Simulation summary

According to PBE, substitutional Sb on the Te site (site 4 of 4) in Td-WTe2 (x_Sb = 12.5%) has a density of states within about 0.4 eV of the Fermi level of 0.296 states/eV per atom.
At the PBEsol level, Ag10NiPdSn4 (Fmm2) shows a density of states within about 0.4 eV of the Fermi level of 0.340 states/eV per atom and an energy of mixing from Ag5NiSn2 and Ag5PdSn2 in the Pmm2 structure of 0.028 meV/atom.
According to r2SCAN, substitutional vanadium on the Re site in TiReSi (P31m) (sublattice concentration 1/9) has a density of states within about 0.4 eV of the Fermi level of 0.392 states/eV per atom.
At the LDA level, a neutral Ta vacancy in TaWN2 (Imm2) (32-atom cell) shows a density of states within about 0.4 eV of the Fermi level of 0.234 states/eV per atom.